compound, system, method, remark, kB T² d ln k_des/dT for the gaseous product at 250 °C [eV], log10(ν_des / s⁻¹) of the gaseous product at 250 °C, "250 °C desorption rate constant of the gaseous product, as log10(k/s⁻¹)"
amorphous SiO2 with 4.1 OH per nm², "reaction O-H* + CoCp(CO)2 → O-Co(CO)2* + CpH (CoCp(CO)2 = dicarbonyl(cyclopentadienyl)cobalt), 1.45 nm² cell, gas at 10 Pa", transition-state theory on r2SCAN+rVV10, not checked against measurements; one patch of a glass that a learned potential made; other bonds change too; the slab has a lower form, 0.48, 16.1, 11.5